First-principles data

[TASK] tetragonal InLa2Pt4Si3 (P-4m2, #115), +2% equibiaxial strain in (001): density of states N(E) averaged over approximately E_F ± 0.2 eV = 0.433 states/eV per atom
[DFT-LDA] monoclinic Ag2S5Sb2Se (Cm, #8): density of states N(E) averaged over approximately E_F ± 0.2 eV = 0.485 states/eV per atom
[EAM (force field)] trigonal Al3Ni2Pt (P3m1, #156), -1% equibiaxial strain in (10-10): mean atomic volume = 14.1 Å^3/atom
[HSE06+D3(BJ)] triclinic C4H4GaI3N2 (P-1, #2), -3.6% equibiaxial strain in (010) (remark: doubtful): harmonic average of the effective mass of holes over crystal directions = 1.594 m₀
[HSE06 hybrid DFT] tetragonal Ag2F8Mg (I422, #97): formation energy = -1.66 eV/atom
[HSE06 hybrid DFT] tetragonal BaCaO2 (P4/mmm, #123): compression modulus = 88 GPa
[r2SCAN+rVV10] Sn3SiC4 (P-6m2): calculated energy band gap = 0.00 eV
[GGA-PBEsol] cubic CoRu2Sb (Fm-3m, #225): Θ_D (elastic) = 381.5 K
[GGA-PBEsol] ZrPt6Ag (Amm2): density of states N(E) averaged over approximately E_F ± 0.4 eV = 0.775 states/eV per atom, total energy with respect to the P4/mmm-ordered phase = 10.21 meV atom⁻¹
[EV93] rhombohedral NbV4 (R-3m, #166): density of states N(E) averaged over approximately E_F ± 0.2 eV = 1.701 states/eV per atom
[PBEsol+DMFT] cubic CrNi4Y (F-43m, #216): calculated energy band gap = 0.00 eV
[PBEsol+DMFT] trigonal Fe2S6Sr (P-31m, #162): largest local d moment surviving at long times in the paramagnet = 0.326 μ_B, largest instantaneous d-shell magnetic moment = 1.726 μ_B, quasi-particle mass in units of the bare band mass = 1.269
[GGA-PBEsol] monoclinic Fe2OsP4Ru (Pm, #6): mean atomic volume = 12.1 Å^3/atom
[r2SCAN meta-GGA] trigonal Ti4W5 (P-3m1, #164): mean atomic volume = 16.0 Å^3/atom
[r2SCAN meta-GGA] AgZrNO (P4/mmm), at 10 GPa: density of states N(E) averaged over approximately E_F ± 0.2 eV = 0.216 states/eV per atom, mean Fermi velocity ⟨v_F⟩ = 6.488 10⁵ m/s
[HSE06 hybrid DFT] LuIrAl (P-62m), on the lattice of UIrAl: density of states N(E) averaged over approximately E_F ± 0.2 eV = 0.568 states/eV per atom
[DFT-LDA] orthorhombic BMn3 (Pnma, #62), in the unit cell of Mn3C: density of states N(E) averaged over approximately E_F ± 0.4 eV = 1.080 states/eV per atom
[GGA-PBEsol] monoclinic Ag3Cu4Ru (P2/m, #10): frequency of the lowest Γ-point optical mode (negative values denote imaginary frequencies) = 52.52 cm-1
[r2SCAN meta-GGA] orthorhombic GeSiTe2Y4 (Imma, #74), Imma atomic arrangement with 62% mixed pairs: mean atomic volume = 27.5 Å^3/atom
[MS2] Y2FeCo3 (R-3m): density of states N(E) averaged over approximately E_F ± 0.2 eV = 0.567 states/eV per atom, spin polarization near the Fermi level = -33.46 %, maximum site-projected spin moment = 2.287 μ_B
[GGA-PBEsol] cubic Mg3Ni (Pm-3m, #221): mass density = 3.167 g/cm3, mean nearest-neighbor separation = 2.900 Å, a-axis lattice constant = 4.102 Å, average distance from the Mg site to its 12 nearest neighbors = 2.900 Å
[optB88-vdW] trigonal ClCsGeO6 (P312, #149), uniaxially strained by +0.8% along [11-20]: electron effective mass = 0.65 m₀
[EAM (force field)] trigonal Cu7Ni5 (P3m1, #156): mean atomic volume = 11.5 Å^3/atom
[MS0] Sc5MnPd4 (P4/mmm), spins alternating (100) planes (remark: doubtful): maximum site-projected spin moment = 2.544 μ_B